An In atom (bonded to 6 O; to 5 O without the defect; 3.45 Å from the defect) at an O vacancy with one H 2.8 Å away (charge -1; as H on metal; the missing O was bonded to 2 In and 2 Ga; the metals nearest to the vacant site are In at 1.8 Å, Ga at 1.9 Å, In at 2.2 Å, Ga at 2.5 Å and Ga at 3.6 Å) in non-crystalline In-Ga oxide of metal composition In:Ga = 2:1 was studied in r²SCAN (remark: such values missed their lab check, which had only other elements; a learned potential made the glass; metals trap two of the electrons, and in HSE06 such forms are almost never as stable as charge +1; includes a lasting rearrangement of the glass), where its quadrupole coupling C_Q of ¹¹⁵In equals -206 MHz and its field-gradient asymmetry η equals 0.78.
Within r²SCAN, an In atom (bonded to 5 O; to 6 O without the defect; 2.61 Å from the defect) at an O vacancy (charge +2; the missing O was bonded to 2 In and 2 Ga; nearest metals Ga at 2.3 Å, In at 2.3 Å, Ga at 2.4 Å, In at 2.6 Å and Ga at 3.4 Å) in amorphous In-Ga oxide (In:Ga = 3:1) (remark: such values missed their lab check, which had only other elements; a learned potential made the glass; includes a lasting rearrangement of the glass) is found to have a quadrupole coupling C_Q of ¹¹⁵In of -235 MHz and a field-gradient asymmetry η of 0.63.
Within HSE06 on r2SCAN geometries, an In atom (bonded to 6 O; 3.83 Å from the defect) at an O vacancy with one H 4.0 Å away (charge -1; as H on metal; the missing O was bonded to 2 In and 1 Ga; the metals nearest to the vacant site are Zn at 1.7 Å, In at 2.0 Å, In at 2.5 Å, Zn at 3.0 Å and Ga at 3.5 Å) in a-InGaZnO4 cooled at a rate of 270 × 10¹² K/s (remark: such values missed their lab check, which had only other elements; a learned potential made the glass; it may ionize in a larger cell; metals trap two of the electrons, and in HSE06 such forms are almost never as stable as charge +1) is found to have a quadrupole coupling C_Q of ¹¹⁵In of 270 MHz.
Within HSE06 on r2SCAN geometries, an In atom (bonded to 5 O; to 6 O without the defect; 2.39 Å from the defect) at an O vacancy (charge 0; the missing O was bonded to 3 In and 1 Zn; nearest metals In at 1.2 Å, In at 2.2 Å, In at 2.4 Å, Zn at 2.6 Å and In at 3.6 Å) in non-crystalline In-Zn oxide of metal composition In:Zn = 2:1 (remark: such values missed their lab check, which had only other elements; a learned potential made the glass; it may ionize in a larger cell) is found to have a quadrupole coupling C_Q of ¹¹⁵In of 271 MHz.
Within LAK on r2SCAN geometries, an In atom (bonded to 6 O; 3.54 Å from the defect) at an O vacancy holding one H (charge +1; as H on metal; the missing O was bonded to 4 In; nearest metals In at 2.1 Å, In at 2.2 Å, In at 2.2 Å, In at 2.4 Å and In at 3.8 Å) in amorphous In-Zn oxide (In:Zn = 5:1) (remark: such values missed their lab check, which had only other elements; a learned potential made the glass; includes a lasting rearrangement of the glass; the sign means little, as η is near 1) is found to have a quadrupole coupling C_Q of ¹¹⁵In of -89 MHz.
Within r²SCAN, an In atom (bonded to 6 O; 3.76 Å from the defect) at interstitial H (charge -1; as H on metal; nearest metals In at 1.8 Å, Zn at 1.9 Å, Ga at 2.7 Å, Zn at 2.8 Å and In at 3.6 Å) in amorphous InGaZnO_x (In/Ga/Zn molar ratio 2/1/2) (remark: such values missed their lab check, which had only other elements; a learned potential made the glass; usually not the lowest form at this charge; includes a lasting rearrangement of the glass) is found to have a quadrupole coupling C_Q of ¹¹⁵In of 98 MHz and a field-gradient asymmetry η of 0.47.
An In atom (bonded to 5 O; 3.33 Å from the defect) at an O vacancy (charge +2; the missing O was bonded to 1 In and 2 Ga; nearest metals Ga at 1.7 Å, Ga at 2.2 Å, In at 2.3 Å, Zn at 3.1 Å and In at 3.3 Å) in amorphous In-Ga-Zn oxide (In:Ga:Zn = 2:1:1) was studied in LAK on r2SCAN geometries (remark: such values missed their lab check, which had only other elements; a learned potential made the glass; includes a lasting rearrangement of the glass), where its quadrupole coupling C_Q of ¹¹⁵In equals 107 MHz.
An In atom (bonded to 6 O at 2.14 to 2.24 Å) in amorphous In2O3 (defect-free, quenched sample 7) was studied in LAK on r2SCAN geometries (remark: such values missed their lab check, which had only other elements; a learned potential made the glass), where its quadrupole coupling C_Q of ¹¹⁵In equals 117 MHz.
Within HSE06 on r2SCAN geometries, an In atom (bonded to 5 O; to 6 O without the defect; 3.40 Å from the defect) at interstitial H (charge -1; as a hydroxyl; nearest metals Zn at 2.6 Å, In at 2.7 Å, Ga at 2.8 Å, In at 2.9 Å and In at 2.9 Å) in amorphous InGaZnO_x (In/Ga/Zn molar ratio 5/1/6) (remark: such values missed their lab check, which had only other elements; a learned potential made the glass; it may ionize in a larger cell; metals trap two of the electrons, and in HSE06 such forms are almost never as stable as charge +1) is found to have a quadrupole coupling C_Q of ¹¹⁵In of 246 MHz.
An In atom (bonded to 6 O; 3.71 Å from the defect) (the lower in coupling of 2 such) at an O vacancy holding one H (charge -1; as H on metal; the missing O was bonded to 2 In, 1 Ga and 1 Zn; nearest metals Zn at 2.0 Å, Ga at 2.1 Å, In at 2.3 Å, In at 2.5 Å and In at 3.2 Å) in amorphous InGaZnO_x (In/Ga/Zn molar ratio 3/1/1) was studied in HSE06 on r2SCAN geometries (remark: such values missed their lab check, which had only other elements; a learned potential made the glass; it may ionize in a larger cell; metals trap two of the electrons, and in HSE06 such forms are almost never as stable as charge +1), where its quadrupole coupling C_Q of ¹¹⁵In equals -99 MHz.
Within r²SCAN, an In atom (bonded to 6 O; 3.79 Å from the defect) at an O vacancy holding one H (charge -1; as H on metal; the missing O was bonded to 3 Ga; nearest metals Ga at 1.8 Å, Ga at 1.8 Å, Ga at 2.0 Å, Ga at 3.3 Å and Ga at 3.6 Å) in non-crystalline In-Ga oxide of metal composition In:Ga = 1:5 (remark: such values missed their lab check, which had only other elements; a learned potential made the glass; metals trap two of the electrons, and in HSE06 such forms are almost never as stable as charge +1) is found to have a quadrupole coupling C_Q of ¹¹⁵In of 181 MHz and a field-gradient asymmetry η of 0.77.
An In atom (bonded to 6 O at 2.04 to 2.44 Å) in amorphous InGaZnO_x (In/Ga/Zn molar ratio 2/3/1) (pristine structure from quench run 8) was studied in r2SCAN with semicore states (remark: such values missed their lab check, which had only other elements; a learned potential made the glass), where its quadrupole coupling C_Q of ¹¹⁵In equals -146 MHz.